CaB6N6H2 [P3]
functional: HSE06
calculated minimum direct band gap: 3.29 eV

tetragonal SnClF [P4/nmm]
functional: HSE06
calculated minimum direct band gap: 3.88 eV